First-principles data

Ag6Ca5Sr (P2/m, #10), neutral antisite Sr on the Ca sublattice (site 3 of 3), 24-atom cell
functional: hybrid DFT (HSE06)
electronic DOS in a window of about ±0.4 eV centered on the Fermi energy: 0.595 states/eV per atom

BiGa2Sn2 (P4/mbm, #127)
functional: r2SCAN-L
electronic DOS in a window of about ±0.2 eV centered on the Fermi energy: 0.495 states/eV per atom